Calculated properties

| crystal | system | theory | remark | product-state length of the newly formed O–Hf bond [Å] |
|---|---|---|---|---|
| a-HfO$_{2}$ (6.7 OH/nm²) | reaction C4H11O3Si* + H2O → Si(nBu)(OH)3 + OH* at a full inhibitor layer of butyltrihydroxysilane (bound by Si(nBu)(OH)3 + OH* → SiC4H11O3* + H2O; 4.2 per nm²), in-plane cell area 1.19 nm² | r2SCAN+rVV10 | one patch of a glass that a learned potential made; the reference surface relaxed to a lower form | 1.94 |